{"formula": "Sn3GeS2Se6", "sg": "Pm, #6", "xc": "r2SCAN+D3(BJ)", "mean separation ⟨d⟩ between tin and its 6 closest neighbors [Å]": 2.662, "mean separation ⟨d⟩ between germanium and its 6 closest neighbors [Å]": 2.571}
{"formula": "SnPb2SSeTe", "sg": "Amm2, #38", "xc": "HSE06", "mean separation ⟨d⟩ between tin and its 6 closest neighbors [Å]": 3.096}
{"formula": "ZrSn2S4Se2", "sg": "Cm, #8", "xc": "r2SCAN+rVV10", "mean separation ⟨d⟩ between tin and its 6 closest neighbors [Å]": 2.631}
{"formula": "SnPb3S3Se", "sg": "Pmmm", "xc": "r²SCAN", "mean separation ⟨d⟩ between tin and its 6 closest neighbors [Å]": 2.973}